## α-Al<sub>2</sub>O<sub>3</sub>, oxygen interstitial, charge 0, C2 symmetry, local vibrational mode: the only one, mainly a stretch of O-O
HSE06 at r2SCAN's lattice results
remark: its lab check passed, but had no case like this
ω<sub>harm</sub>: 1101 cm⁻¹

## bare (110)-oriented molybdenum surface, ordered monolayer of the thiol C2H6S (R-SH → RS* + ½ H2, R = ethyl), 4.09 molecules per nm², 2 per cell
BEEF-vdW on rev-vdW-DF2 geometries results
remark: this kind of calculation missed its lab check; such changes were mostly too negative
work function shift ΔΦ on coating: -1.70 eV

## InGaZnO<sub>4</sub> in P2/m, oxygen–zinc divacancy, Ga and Zn ordered in rows, charge +1, spin 1/2, on the O site with 2 Ga and 2 Zn at a mean 1.99 Å, about C1 symmetry, nucleus: In with 6 O at 2.13 to 2.21 Å, 2.21 Å from the atom with the most spin
HSE results
remark: the isotropic part lacks core polarization
smallest-magnitude principal value of the ¹¹⁵In hyperfine tensor: -123 MHz
intermediate-magnitude principal value of the ¹¹⁵In hyperfine tensor: -124 MHz
A(¹¹⁵In) principal value (largest in magnitude): -127 MHz

## H-terminated Si(100)-(2×1) (one H per dimer atom), etch step (*O)(*Si)(*SiH)SiF + HF(g) + H2O(g) → (*Si)(*SiH)SiF2···*OH + H2O(g) (HF adding across the Si-O back bond, with H2O as the proton's relay; O inserted in one of its back bonds), 1.18 nm² cell
transition-state theory on rev-vdW-DF2//r2SCAN+rVV10 results
remark: r2SCAN+rVV10 missed its lab check on barriers; the products lie above the transition state
log10 of the rate constant in s⁻¹ for passage from the adsorbed state through the TS at 25 °C: 1.5
log10 of the rate constant in s⁻¹ for passage from the adsorbed state through the TS at 250 °C: 5.6
log10 of the rate constant in s⁻¹ for passage from the adsorbed state through the TS at 600 °C: 7.7